Compound, Symmetry, Functional, V/N [A^3/atom]
CaRuSi, P4/nmm, r2SCAN+rVV10, 19.8
GaCrO2, R-3m, r2SCAN+U, 11.2
sodium zirconium oxide, C2/m, r2SCAN+rVV10, 12.3
CsKCdTe2, I-4m2, HSEsol, 39.3